DFT results

We ran PBE0-D3(BJ)/SMD//B3LYP-D4 on the aqueous cleavage of the Si-Cl bond of Si(OSiH3)2(OH)-Cl (a cluster model of SiO2 with leftover Cl) by acid hydrolysis with H3O⁺ (3 further explicit waters, etchant at 1 mol/L, associative path) (remark: this method missed its lab check; probably too high, as the hydronium must stay beside the bond) and found that its largest free energy barrier at 25 °C measured from the reactants or any preceding minimum is 69.5 kJ/mol and its log10(k_Eyring/s⁻¹) per bond at 25 °C with 1 mol/L etchant is 0.6.

We ran PBE0-D3(BJ)/SMD//B3LYP-D4 on the reaction Si(SiH3)F2-SiH3 + H3PO4 (Si-Si cleavage, aqueous, Si cluster model) (3 further explicit waters, etchant at 1 mol/L, associative path) (remark: this method missed its lab check) and found that its largest free energy barrier at 25 °C measured from the reactants or any preceding minimum is 87.8 kJ/mol and its log10(k_Eyring/s⁻¹) per bond at 25 °C with 1 mol/L etchant is -2.6.

We ran PBE0-D3(BJ)/SMD//B3LYP-D4 on the aqueous cleavage of the Si-O bond of Si(OH)-O at a bridgehead of the cage Si(OSiH2O)3SiH (a cluster model of SiO2) by F⁻ (3 further explicit waters, etchant at 1 mol/L, associative path) (remark: this method missed its lab check) and found that its largest free energy barrier at 25 °C measured from the reactants or any preceding minimum is 59.4 kJ/mol and its log10(k_Eyring/s⁻¹) per bond at 25 °C with 1 mol/L etchant is 2.4.

We ran ωB97M-V/C-PCM//B3LYP-D4 on the aqueous cleavage of the Sc-O bond of Sc(OH)F(H2O)-OSc(OH)2(H2O) (a cluster model of Sc2O3) by F⁻ (3 further explicit waters, etchant at 1 mol/L, an alternative to the lowest path found, a path on which the metal first binds the new group) (remark: this method missed its lab check; the metal has fewer neighbors than in many solids, so may react far more easily than its film; the metal may hold too few waters; ωB97M-V's barriers on metals are below measured ones; forms with a further bridge, which can be much lower, were left out) and found that its largest free energy barrier at 25 °C measured from the reactants or any preceding minimum is 53.4 kJ/mol.

When the hydrolytic cleavage of the Si–O bond in aqueous Si(OH)3-OH (3 further explicit waters, in pure water, an alternative to the lowest path found, associative path) is calculated with LC-ωPBE-D3(BJ)/SMD//B3LYP-D4 (remark: this method missed its lab check), the largest free energy barrier at 25 °C measured from the reactants or any preceding minimum is 92.5 kJ/mol.

We ran ωB97M-V/SMD//B3LYP-D4 on the rupture of the Si–N bond of SiF3-N(SiH3)2 (a molecular model of silicon nitride) by the OH⁻ anion together with the N(CH3)4⁺ cation in water (3 further explicit waters, etchant at 1 mol/L, its parts already together, associative path) (remark: this method missed its lab check; ωB97M-V's Si-N barriers are far below those from measured etch rates) and found that its largest free energy barrier at 25 °C measured from the reactants or any preceding minimum is 86.2 kJ/mol and its lg(k/s⁻¹) per bond from Eyring theory at 25 °C and c(preassociated etchant) = 1 mol/L is -2.3.

When the aqueous cleavage of the Si-O bond of Si(OH)2F-OSiH3 (a cluster model of SiO2) by HF with H3O⁺ (3 further explicit waters, etchant at 1 mol/L, its parts already together, associative path) is calculated with ωB97M-V/C-PCM//B3LYP-D4 (remark: this method missed its lab check), the largest free energy barrier at 25 °C measured from the reactants or any preceding minimum is 68.8 kJ/mol and the lg(k/s⁻¹) per bond from Eyring theory at 25 °C and c(preassociated etchant) = 1 mol/L is 0.7.

When the aqueous oxidation of the Si-Si bond of Si(SiH3)2(OH)-SiH3 (a cluster model of silicon) by HOCl (3 further explicit waters, etchant at 1 mol/L, one-step oxidation) is calculated with r2SCAN-D4/SMD//B3LYP-D4 (remark: this method missed its lab check), the largest free energy barrier at 25 °C measured from the reactants or any preceding minimum is 52.7 kJ/mol and the log10(k_Eyring/s⁻¹) per bond at 25 °C with 1 mol/L etchant is 3.6.

We ran ωB97M-V/C-PCM//B3LYP-D4 on the aqueous cleavage of the Ga-N bond of [Ga(OH)3-NH2]⁻ (a cluster model of GaN in an alkali) by water (3 further explicit waters, in pure water, hydrolysis) (remark: this method missed its lab check; the metal has fewer neighbors than in many solids, so may react far more easily than its film; the metal may hold too few waters; ωB97M-V's barriers on metals are below measured ones) and found that its largest free energy barrier at 25 °C measured from the reactants or any preceding minimum is 0.0 kJ/mol and its lg(k/s⁻¹) per bond from Eyring theory in pure H2O at 25 °C is 12.8.

We ran r2SCAN-D4/SMD//B3LYP-D4 on HCl-mediated Sc–O bond scission in the Sc2O3 model cluster Sc(OH)F(H2O)-OSc(OH)2(H2O) in water (3 further explicit waters, etchant at 1 mol/L, its parts already together, a path on which the metal first binds the new group) (remark: this method missed its lab check; the metal has fewer neighbors than in many solids, so may react far more easily than its film; the metal may hold too few waters; ωB97M-V's barriers on metals are below measured ones; forms with a further bridge, which can be much lower, were left out) and found that its largest free energy barrier at 25 °C measured from the reactants or any preceding minimum is 50.5 kJ/mol and its lg(k/s⁻¹) per bond from Eyring theory at 25 °C and c(preassociated etchant) = 1 mol/L is 4.0.

We ran LC-ωPBE-D3(BJ)/SMD//B3LYP-D4 on the attack of HF(aq) that breaks the Si–N bond of Si(NH2)2F-NHSiH3 (a cluster representing silicon nitride) (1 further explicit water, etchant at 1 mol/L, associative path) (remark: this method missed its lab check; probably overstates the barrier, as another protonated group would leave first; ωB97M-V's Si-N barriers are far below those from measured etch rates) and found that its largest free energy barrier at 25 °C measured from the reactants or any preceding minimum is 79.3 kJ/mol and its log10(k_Eyring/s⁻¹) per bond at 25 °C with 1 mol/L etchant is -1.1.

When Si–O scission by H3PO4(aq) in the SiF3-OAs(OH)2 cluster representing As-doped oxide (3 further explicit waters, etchant at 1 mol/L, associative path) is calculated with r2SCAN-D4/SMD//B3LYP-D4 (remark: this method missed its lab check), the largest free energy barrier at 25 °C measured from the reactants or any preceding minimum is 37.7 kJ/mol and the log10(k_Eyring/s⁻¹) per bond at 25 °C with 1 mol/L etchant is 6.2.

We ran r2SCAN-D4/SMD//B3LYP-D4 on the aqueous cleavage of the Si-O bond of C8H24O4Si4 (SMILES C[Si]1(C)O[Si](C)(C)O[Si:1](C)(C)[O:2][Si](C)(C)O1, between its mapped atoms) by OH⁻ (3 further explicit waters, etchant at 1 mol/L, associative path) (remark: this method missed its lab check) and found that its largest free energy barrier at 25 °C measured from the reactants or any preceding minimum is 87.3 kJ/mol and its log10(k_Eyring/s⁻¹) per bond at 25 °C with 1 mol/L etchant is -2.5.

When the aqueous cleavage of the B-O bond of B(OH)2-OSi(OH)3 (a cluster model of borosilicate glass) by water (helped by H2PO4⁻) (3 further explicit waters, etchant at 1 mol/L, an alternative to the lowest path found, associative path) is calculated with ωB97M-V/C-PCM//B3LYP-D4 (remark: this method missed its lab check), the largest free energy barrier at 25 °C measured from the reactants or any preceding minimum is 28.1 kJ/mol.

We ran ωB97M-V/C-PCM//B3LYP-D4 on the aqueous cleavage of the Ge-Ge bond of GeH2(GeH3)-GeH3 (a cluster model of germanium) by F⁻ with NH4⁺ (3 further explicit waters, etchant at 1 mol/L, its parts already together, an alternative to the lowest path found, direct path with no adduct) (remark: this method missed its lab check; rough, as a constrained structure stands in for a saddle; ωB97M-V's barriers for Ge and SiGe are far above those from measured etch rates) and found that its largest free energy barrier at 25 °C measured from the reactants or any preceding minimum is 161.5 kJ/mol.

When the aqueous oxidation of the Si-Si bond of Si(OH)3-SiH3 (a cluster model of silicon) by H2O2 with F⁻ (3 further explicit waters, etchant at 1 mol/L, its parts already together, multistep oxidation) is calculated with LC-ωPBE-D3(BJ)/SMD//B3LYP-D4 (remark: this method missed its lab check), the largest free energy barrier at 25 °C measured from the reactants or any preceding minimum is 103.8 kJ/mol and the lg(k/s⁻¹) per bond from Eyring theory at 25 °C and c(preassociated etchant) = 1 mol/L is -5.4.